Task: estimate the r²SCAN+SOC result for ordered Mo0.75W0.25O3 (P1) (biaxial ε∥ = -3%, (001) plane).
Answer: energy relative to the unstrained cell 7.729 meV/atom and mean in-plane stress, positive in tension -3.518 GPa

Q: What does DFT-HSE06 give for SrPtO3 (Imma) (-2% biaxial strain in the (100) plane) (remark: without LO-TO splitting)?
A: The highest zone-center phonon frequency is 757 cm⁻¹.